α-cristobalite SiO2(101) with 4.9 single silanols per nm², band of the O-H stretch of OH bonded to Si (2 modes per cell) at the reacting site before the step O-H* + SiMe2(NMe2)2 → O-SiMe(NMe2)2* + CH4, 1.6 nm² cell | r2SCAN+rVV10 (remark: such values missed their lab check in r2SCAN+rVV10) | harmonic wavenumber (intensity-weighted mean): 3773 cm-1 | anharmonic wavenumber (Morse estimate): 3582 cm-1 | harmonic wavenumber with D in place of H: 2748 cm-1
otherwise clean Si0.75Ge0.25(001)-2×1, strained to the lattice of Si (−1.0%), reaction H* + H* → H2(g) (recombinative desorption) at neighbouring atoms of two dimers in one row (Ge-H and Ge-H), 2.36 nm² cell | transition-state theory on r2SCAN+rVV10 (remark: this method missed its lab check on barriers; one random arrangement of the alloy) | log10 of the rate constant of crossing the barrier in s⁻¹ (400 °C): 3.1 | log10 of the rate constant of crossing the barrier in s⁻¹ (600 °C): 5.5 | log10 of the rate constant of crossing the barrier in s⁻¹ (800 °C): 6.9 | log10 of the rate constant of crossing the barrier in s⁻¹ (1000 °C): 8.0
gas-phase dissociative electron attachment e⁻ + SnMe3(NC4H8) → SnMe3⁻ + NC4H8, ligand: pyrrolidino | PBE0-D3(BJ)//ωB97X-D3(BJ) (remark: not checked against measurements) | thermochemical threshold energy at 0 K: 1.06 eV
the aqueous reaction H2O + Si(OH)3(OSiF2(OSi(OH)3)) → Si(OH)4 + Si(OH)3(OSiF2(OH)), undissociated molecules at 1 mol/L in pure water, no explicit solvent | ωB97M-V/C-PCM//B3LYP-D4 (remark: checked against only a few measurements) | Gibbs energy of reaction at 25 °C: 6.7 kJ/mol